Computed values

V4CrFe3 (P4/mmm) by vdW-DF2 => density of states within about 0.4 eV of the Fermi level 1.212 states/eV per atom, spin polarisation near the Fermi level 33.25 %, largest spin moment on one atom 1.207 μB
TaWMo2N4 (tantalum tungsten molybdenum nitride) (C2), neutral W_Mo defect (site 2 of 2), 24-site supercell by r²SCAN => density of states within about 0.4 eV of the Fermi level 0.493 states/eV per atom
RuCu8Al3 (P3m1), neutral Al vacancy (next to 5 Cu and 3 Ru), 48-atom cell by rMS-RPBEl => density of states within about 0.4 eV of the Fermi level 0.393 states/eV per atom
CuSbAs2 (I-42d), Sn substituting for Sb, 1 in 8 by HSE06 => density of states within about 0.4 eV of the Fermi level 0.132 states/eV per atom
TiNbWN3 (titanium niobium tungsten nitride) (P-6), neutral O_i defect, 36-site supercell by PBEsol => density of states within about 0.4 eV of the Fermi level 0.117 states/eV per atom
Sc2BiO2 (I4/mmm), P substituting for Bi, 1 in 5 by r²SCAN+SOC => density of states within about 0.4 eV of the Fermi level 0.131 states/eV per atom
Mg3Au2Ge4 (C2/m) by r²SCAN (remark: doubtful) => density of states within about 0.4 eV of the Fermi level 0.289 states/eV per atom
Zr2PdGa (P4/mmm), Al substituting for Ga, 25% Al by AM05 => density of states within about 0.4 eV of the Fermi level 0.747 states/eV per atom